Calculated properties

monolayer WTeSe stacked on monolayer HfNBr by r2SCAN+rVV10 → interlayer adhesion energy 15.63 meV/Å², d_int 3.532 angstrom, interfacial dipole 0.088 eV
L12-ordered CuAu3(111) on top of orthorhombic BiNbO4(010) by r2SCAN+rVV10 with HSE06 band edges (remark: this method failed a lab check: a barrier's change between two metals on one substrate) → electron injection barrier 2.24 eV, hole injection barrier 1.90 eV
BaHf0.25Ge0.75O3/Na0.5Ag0.5NbO3 on BaHf0.25Ge0.75O3(001) by a dielectric-dependent hybrid + SOC → valence band discontinuity ΔE_v (positive if higher in BaHf0.25Ge0.75O3) -0.403 eV, calculated bandgap of BaHf0.25Ge0.75O3 3.598 eV, calculated bandgap of Na0.5Ag0.5NbO3 2.624 eV
Fm-3m Ca(111) on R-3m PdCoO2(01-12) by r2SCAN+rVV10 → work of separation per unit area 2.66 J/m^2, smallest cross-interface atomic separation 2.12 angstrom, contact potential difference -1.84 eV
NiSi on Si(111), with segregated As by r2SCAN with HSE06 band edges (remark: this method failed its lab check) → electron injection barrier 0.51 eV, hole injection barrier 0.61 eV
rhombohedral RbHoSe2(0001) grown on hexagonal WSe2(0001) by r2SCAN+rVV10 with HSE06 band edges (remark: 4f levels left out) → valence band discontinuity ΔE_v (positive if higher in RbHoSe2) 1.05 eV, conduction band discontinuity ΔE_c (positive if higher in RbHoSe2) 2.20 eV
As in place of Si at the interface of TiC(111) on 4H-SiC(000-1), 3.05×10¹⁴ per cm² by HSE06 (remark: a nearly equal site gives another shift; the Fermi level reaches a band edge; the cell has a built-in field; an idealized interface; the same calculation in r2SCAN failed its lab check on Si and Ge) → n-type Schottky barrier height -0.29 eV, SBH for holes 3.43 eV
tetragonal Ba3SiO5(001) with a triclinic HfZrO4(001) [baddeleyite (001)] overlayer by r2SCAN+rVV10 → work of separation per unit area 1.65 J/m^2, smallest cross-interface atomic separation 1.90 angstrom, interfacial dipole 3.43 eV
tetragonal CuAlSe2(110) grown on cubic ZnSe(110) by r2SCAN+rVV10 with HSE06 band edges → valence band discontinuity ΔE_v (positive if higher in CuAlSe2) 0.37 eV, conduction band discontinuity ΔE_c (positive if higher in CuAlSe2) 0.33 eV
cubic CuI(110) grown on tetragonal InGaAs2(100) [zincblende (110)], coincidence cell 3 by r2SCAN+rVV10 with HSE06 band edges (remark: this method missed its lab check) → valence band discontinuity ΔE_v (positive if higher in CuI) 0.27 eV, conduction band discontinuity ΔE_c (positive if higher in CuI) 2.26 eV
a-ZrO2 covered by crystalline Ti3ScN4, with 2 interfacial O atoms per nm² by r2SCAN (remark: a learned potential made the glass; this method failed its lab check) → WF_eff 4.231 eV
rhombohedral La4Ti3O12(0001) grown on rhombohedral Te4O9(0001) by r2SCAN+rVV10 with HSE06 band edges → valence band discontinuity ΔE_v (positive if higher in La4Ti3O12) 0.80 eV, conduction band discontinuity ΔE_c (positive if higher in La4Ti3O12) 1.67 eV
YZn12–Si(111) interface by r2SCAN → energy per unit interface area 0.81 J/m^2
WSi2–Si(111) interface, with segregated Ge by r2SCAN → energy per unit interface area 1.72 J/m^2
rhombohedral SnSb2Te4(0001) grown on cubic GeTe(111) by r2SCAN+rVV10 with HSE06 band edges → valence band discontinuity ΔE_v (positive if higher in SnSb2Te4) -0.34 eV, conduction band discontinuity ΔE_c (positive if higher in SnSb2Te4) -0.40 eV
amorphous In0.6Pr0.4O1.5 on 4H-SiC by dielectric-dependent PBE0 (remark: a learned potential made the glass; 4f levels left out) → calculated energy gap of the insulator 3.591 eV